Simulation summary

Within DFT-r2SCAN, the titanium cobalt tin carbide Ti5Co5Sn2C3 in #139 is found to have a volumetric mass density of 7.29 g/cc, an energy relative to competing phases of 34 meV per atom, an energy of cohesion of 5.65 eV atom⁻¹ and a density of states at the Fermi level of 0.24 per eV per atom. Experiment gives Sn (I41/amd) a cohesive energy of 3.12 eV per atom (sublimation energy). Experiment gives Sn (white tin (β, body-centred tetragonal), I41/amd) a density of 7.3 g/cm³. Sn in P6/mmm (no spin) was studied in r2SCAN+rVV10, where its volumetric mass density equals 7.29 g/cc, its energy of cohesion equals 3.39 eV atom⁻¹ and its density of states at the Fermi level equals 0.464 per eV per atom. Within DFT-r2SCAN, the calcium indium oxide Ca3In3O4 in #164 (NM calculation) is found to have a volumetric mass density of 5.24 g/cc, an energy of cohesion of 4.61 eV atom⁻¹ and a density of states at the Fermi level of 0.109 per eV per atom. Experiment gives TaO2 (phase not stated) a density of 10 g/cm³ (tetragonal). Within r2SCAN+rVV10, TaO2 in Immm is found to have a volumetric mass density of 9.05 g/cc and an energy of cohesion of 7.61 eV atom⁻¹. the iron aluminum chromium oxide FeAlCr2O6 in #146 was studied in r2SCAN+U, where its volumetric mass density equals 4.93 g/cc and its energy relative to competing phases equals 21 meV per atom. Ag3RhHfO5 in Cc was studied in DFT-r2SCAN, where its volumetric mass density equals 8.14 g/cc, its energy relative to competing phases equals 46 meV per atom and its energy of cohesion equals 4.89 eV atom⁻¹. Within vdW-DF-cx, CoRhBi2 intermetallic in #25 is found to have a volumetric mass density of 10.80 g/cc, an energy relative to competing phases of 321 meV per atom and a density of states at the Fermi level of 0.96 per eV per atom. Within DFT-r2SCAN, MnAl2Sn intermetallic in #136 (NM calculation) is found to have a volumetric mass density of 5.36 g/cc and an energy of cohesion of 3.34 eV atom⁻¹. the niobium nitride Nb3N in #63 was studied in DFT-r2SCAN, where its volumetric mass density equals 8.11 g/cc, its energy relative to competing phases equals 365 meV per atom, its energy of cohesion equals 6.45 eV atom⁻¹ and its density of states at the Fermi level equals 0.47 per eV per atom. Within DFT-r2SCAN, the barium tungsten oxide Ba3WO6 in #14 is found to have a volumetric mass density of 6.77 g/cc, an energy relative to competing phases of 27 meV per atom and an energy of cohesion of 6.01 eV atom⁻¹. YNi9In2 intermetallic in #127 was studied in DFT-r2SCAN, where its volumetric mass density equals 8.75 g/cc, its energy relative to competing phases equals 4 meV per atom, its energy of cohesion equals 4.45 eV atom⁻¹ and its density of states at the Fermi level equals 0.76 per eV per atom. the magnesium indium oxide Mg2InO4 in #8 was studied in DFT-r2SCAN, where its volumetric mass density equals 4.86 g/cc, its energy relative to competing phases equals 99 meV per atom, its energy of cohesion equals 4.72 eV atom⁻¹ and its density of states at the Fermi level equals 0.13 per eV per atom.